Computed values

With r2SCAN, we obtain for Ni transport along the (10-12)/[1-210] symmetric tilt grain boundary in hexagonal close-packed Ru (remark: this method missed its lab check) a migration barrier of the pair of substitutional Ni and a vacancy on Ru sites (along [1-210]) of 2.58 eV, a migration barrier of the pair of substitutional Ni and a vacancy on Ru sites (along [10-1-1]) of 2.68 eV and a migration barrier of the Ni interstitial or interstitialcy (along [1-210]) of 0.75 eV.